DFT results

## InZn$_{2}$Y$_{8}$ (C2/m), (010) facet, film 7.7 angstroms in thickness
optPBE-vdW results
remark: doubtful: it includes the strain energy of another functional's geometry
surface energy σ: 1.01 J/m²

## LaIrGeN (P4/nmm), (100) surface, 8.1 Å film
HSE results
remark: doubtful: it includes the strain energy of another functional's geometry
surface energy σ: 1.31 J/m²